## Ta5NbN6 (space group Cm), Zr substituting for Ta (site 4 of 4), 1 in 10
DFT-PBE results
DOS within ~0.4 eV of E_F: 0.094 states/eV per atom

## MnPdNiAl (space group P4mm)
PET-OMat-S (machine-learned potential) results
single-crystal elastic constant C44: 91.47 GPa
ν (Hill average): 0.353
speed of sound (longitudinal, polycrystalline): 5.184 km s⁻¹
shear sound speed (polycrystalline): 2.467 km s⁻¹
Debye temperature (elastic): 347.4 K

## MgCd₂SeTe₂ (space group Cm), (010) slab, 6.7 Å film
HSE06@PBE results
computed min. direct gap: 2.570 eV

## AcH2 (space group Fm-3m), (111) surface, 16.9 Å film
LDA+SOC results
workfunction: 2.64 eV